Computed values

## W(CH3)6_ads → W(CH2)(CH3)5_ads + H_ads on silicon-terminated tetragonal WSi2(112)
optB88-vdW//rev-vdW-DF2 results
remark: this method puts whole depositions too far uphill
ΔE_rxn (species adsorbed separately): -1.08 eV

## dissociation of adsorbed Mo(NH)F2 into adsorbed MoNF2 and H on Mo/N-terminated β-Mo2N(001)
optB88-vdW//rev-vdW-DF2 results
remark: this method puts whole depositions too far uphill
ΔE_rxn (species adsorbed separately): 0.08 eV

## Al(CH3CH(CH2)CH3)3I* + TaI4* → Al(CH3CH(CH2)CH3)2I* + Ta(CH3CH(CH2)CH3)I4* on the Al-terminated Al3Ta(110) surface
RPBE//rev-vdW-DF2 results
remark: this method puts whole depositions too far uphill
ΔE_rxn (species adsorbed separately): 1.20 eV

## glassy HfSiO4, reaction Hf-O + H2O → Hf-OH + H-O of one molecule with one Hf-O bond, avg. over 3 typical bond sites
rev-vdW-DF2 on r2SCAN+rVV10 geometries results
remark: the same calculation in r2SCAN+rVV10 missed its lab check on reaction energies; a learned potential made the glass; the search is unsure in glasses with a metal; many such bonds gave no path; at some sites the attacked bond doesn't fully break
energy change on reaction, starting from the free gas and the gas-free glass (negative when favoured): 0.00 eV

## the reaction Mo(CO)4* → Mo(CO)3* + CO* on Si-terminated hexagonal MoSi2(10-11)
rev-vdW-DF2 results
remark: this method puts whole depositions too far uphill
ΔE_rxn (species adsorbed separately): -0.69 eV

## the reaction SiCl4* → SiCl3* + Cl* on Si-terminated C49-TiSi2(021) (axes a < c < b)
r2SCAN+rVV10//rev-vdW-DF2 results
remark: not checked against measurements
ΔE_rxn (species adsorbed separately): -1.30 eV

## the reaction Sc(CH3NC(CH3)NCH2)* → Sc* + CH3NC(CH3)NCH2* on Sc/Si-terminated ScSi(010) (axes c < a < b)
rev-vdW-DF2 results
remark: this method puts whole depositions too far uphill; the program warned about an electronic state
ΔE_rxn (species adsorbed separately): 1.33 eV

## bare MgO(100), etch step *OH + *OH → *O + H2O(g) (H2O forming from OH and a neighbouring OH; once the site has reacted with 2 HBr), 1.41 nm² cell
RPBE//r2SCAN+rVV10 results
remark: not checked against measurements; may include halogens' moves to other cations; other bonds change too; the initial surface may have a lower form
reaction energy (to the separated products, at the best site found): 1.19 eV

## pristine Ru(0001), reaction [C3H7O]* + HfCl4 → Cl* + [C3H7O]HfCl3* at a full inhibitor layer of isopropanol (bound by iPrOH → C3H7O* + ½ H2; 3.8 per nm²), less one molecule per cell,, cell footprint 1.57 nm²
r2SCAN+rVV10 results
remark: not checked against measurements
reaction energy to the adsorbed products, relative to the separated reactants: -3.23 eV

## reaction MoCp(CO)2(NO)* + O* → MoCp(CO)(NO)* + CO2* on Mo(110)
optB88-vdW//rev-vdW-DF2 results
remark: this method puts whole depositions too far uphill
ΔE_rxn (species adsorbed separately): 1.43 eV

## silicon oxycarbide (amorphous, 9 at% C, 0 at% H, model formula Si42C10O64), reaction Si-C + HF → Si-F + H-C of one molecule with one Si-C bond, lowest identified by screening such bonds
r2SCAN+rVV10 results
remark: this method missed its lab check on reaction energies; the glass is a bond-switching model
energy change on reaction, starting from the free gas and the gas-free glass (negative when favoured): -2.62 eV

## bare TiN(100), reaction HfCl4 → HfCl3* + Cl* at a full inhibitor layer of aniline (bound by aniline → C6H6N* + ½ H2; 4.5 per nm²), 1.78 nm² cell
r2SCAN+rVV10 results
remark: not checked against measurements; other bonds change too; the inhibitors move aside, over an unknown barrier
reaction energy to the adsorbed products, relative to the separated reactants: -1.27 eV

## the reaction cyclo[CH2CH2CH2CH2CH2CH2]* → cyclo[CH2CH2CH2CH2CH2CH]* + H* on Ru/Si-terminated CsCl-type RuSi(110)
r2SCAN+rVV10//rev-vdW-DF2 results
remark: not checked against measurements
ΔE_rxn (species adsorbed separately): 0.56 eV

## dissociation of adsorbed cyclo[C(CH2CH3)(SiI3)CHCHCHCH] into adsorbed EtCp and SiI3 on the Si-terminated IrSi(011) surface (lattice parameters b < a < c)
optB88-vdW//rev-vdW-DF2 results
remark: not checked against measurements
ΔE_rxn (species adsorbed separately): -1.29 eV

## PH* dissociation to H* and P* on the Al/Ir-terminated IrAl(110) surface
optB88-vdW//rev-vdW-DF2 results
remark: not checked against measurements
ΔE_rxn (species adsorbed separately): -0.46 eV

## Si0.5Ge0.5(100) (2×1) reconstruction with one H on each atom of the dimers, etch step (*Si)GeH3 + H(g) → *Si• + GeH4(g) (H• breaking the last Ge-Si back bond, from the Ge side; once the site has reacted with 2 H2), four-coordinate germanium site, initial bond distances 1.53, 1.53 and 1.54 Å to hydrogen and 2.39 Å to silicon, 1.22 nm² cell
HSE06-D3(BJ)//r2SCAN+rVV10 with a ωB97M-V cluster correction results
remark: not checked against measurements; one random arrangement of the alloy
reaction energy before product desorption, relative to the separated reactants: -1.39 eV